Simulation summary

Compound & Case & Theory & Calculated band-gap energy (at the transition state) [eV] \\
\hline
polar orthorhombic (Pca21) HfO2 with Al on 12.5% of the cation sites and compensating vacancies on 3.12% of the O sites, with the dopants filling adjacent cation planes in turn, normal to the polar phase's b axis & stress-free, Hf28Al4O62 cell, lowest unconstrained path found for polarization reversal in 32 formula units & HSE06 on r2SCAN+rVV10 geometries & 5.6 \\